First-principles data

DFT-PBEsol predicts that an anatase cell of 8 TiO2 units with 1 of its titanium atoms replaced by tellurium (stress-free, space group Cm, the ideal anatase cell's axes a ≤ b) (remark: the same calculation in r2SCAN+rVV10 missed its lab check; functionals disagree on whether it's polar; the cell is polar, so this may be a frozen ferroelectric's response; the gap is narrow, which makes responses unsure) has a Δε_soft/ε_ion along a of 0.12, a soft-mode share of the b-axis lattice permittivity of 0.14 and a proportion of the ionic dielectric response along c arising from the soft phonon of 0.13. DFT-PBEsol gives the perovskite modification of BaSnO3 (epitaxial (110) film, 0% in-plane biaxial strain, C2/m symmetry, axes a_pc ≤ b_pc) (remark: the same calculation in r2SCAN+rVV10 missed its lab check; its symmetry isn't settled; the gap is narrow, which makes responses unsure; r2SCAN+rVV10 missed a lab check of how strain shifts anatase's soft mode) a Δε_soft/ε_ion along a of 0.28, a soft-mode share of the b-axis lattice permittivity of 0.13 and a proportion of the ionic dielectric response along c arising from the soft phonon of 0.38.